Simulation summary

AsS3Sc4 (I4/mmm) by r2SCAN meta-GGA -> mean atomic volume 18.4 Å^3/atom
BaO6SnSrZr (F-43m), (110) surface plane by r2SCAN meta-GGA -> surface energy γ 1.39 J m-2